Simulation summary

H6S2IBr (R3m)
functional: rVV10
remark: doubtful: two programs disagree under rVV10
me*: 0.32 m_0

monoclinic SnPtS3Se (Cm, No. 8)
functional: r2SCAN+D3(BJ)
shortest center-to-vertex distance in the Sn coordination polyhedron: 2.556 Å
distance from Sn to its farthest first-shell neighbor: 2.663 Å

tetragonal ScAuO (P4/nmm, No. 129)
functional: PBEsol
formation energy from the elements: -2.19 eV/atom

monoclinic CsRbGe2F6 (Pm, No. 6)
functional: PBEsol
remark: without LO-TO splitting
ω_max(Γ): 540 1/cm